First-principles data

With a collision-limit estimate on r2SCAN-D4//PBE0-D3(BJ), we obtain for the gas-phase reaction In(tfac) → In + tfac (tfac: trifluoroacetylacetonato) (remark: not checked against measurements; spin-orbit coupling is treated only roughly) a log10 of the upper-bound first-order rate constant (s⁻¹) in the high-pressure limit at 200 °C of -26.1, a log10 of the upper-bound first-order rate constant (s⁻¹) in the high-pressure limit at 300 °C of -18.6 and a log10 of the upper-bound first-order rate constant (s⁻¹) in the high-pressure limit at 400 °C of -13.3.

Calculations on the gas-phase reaction AlEt3(py) → AlEt3 + pyridine (py: pyridine) with a collision-limit estimate on ωB97M(2)//PBE0-D3(BJ) (remark: not checked against measurements) yield a log10 of the upper-bound first-order rate constant (s⁻¹) in the high-pressure limit at 200 °C of 6.0, a log10 of the upper-bound first-order rate constant (s⁻¹) in the high-pressure limit at 300 °C of 8.2 and a log10 of the upper-bound first-order rate constant (s⁻¹) in the high-pressure limit at 400 °C of 9.7.